Task: estimate the r2SCAN+rVV10 result for an Al atom (in C3H11AlN; bonded to 2 H and N, and to 3 Cu of the surface) of reacted AlH3(NMe3) (split into C3H11AlN (on Cu) and H (on Cu)) on clean (111) surface of copper (θ = 1.14 nm⁻²) (remark: other products may be lower).
Answer: shortest bond length Al-H 1.60 Å, longest bond length Al-H 1.77 Å, bond length Al-N 2.07 Å, shortest bond length Al-Cu (to the surface) 2.44 Å, longest bond length Al-Cu (to the surface) 2.53 Å and height above the adsorbate-free surface's top heavy atom 2.1 Å